First-principles data

| compound | method | remark | electronic reaction energy [eV] | reaction free energy with each gas at 1 bar (200 °C) [eV] | reaction free energy with each gas at 1 bar (300 °C) [eV] | reaction free energy with each gas at 1 bar (400 °C) [eV] |
|---|---|---|---|---|---|---|
| reaction Ru(C2H5)Cp(CO)2(g) + 19 O3(g) → Ru(s) + 7 CO2(g) + 2 CO(g) + 19 O2(g) + 5 H2O(g) | RPBE//rev-vdW-DF2 | this method missed its lab check, putting depositions too far uphill | -65.51 | -74.23 | -76.09 | -77.91 |
| Mo(s) formation from MoCl₄(g) and 4 SiH(CH₃)₃(g) with 4 SiCl(CH₃)₃(g) and 2 H₂(g) as by-products | rev-vdW-DF2 | this method missed its lab check, putting depositions too far uphill | -3.64 | -3.94 | -3.99 | -4.05 |
| reaction WO2Cl2(g) + 5 SiH3N(CH3)2(g) → WSi2(s) + 5 CH3NCH2(g) + SiCl2(g) + 2 SiO(g) + 10 H2(g) | RPBE//rev-vdW-DF2 | this method missed its lab check, putting depositions too far uphill | 8.64 | 0.14 | -1.37 | -2.88 |
| reaction 2 NiCp2(g) + 3 SiH2Cl2(g) → Ni2Si(s) + 4 CpH(g) + 2 SiCl2(g) + 2 HCl(g) | optB88-vdW//rev-vdW-DF2 | this method missed its lab check, putting depositions too far uphill | 1.00 | -1.04 | -1.48 | -1.91 |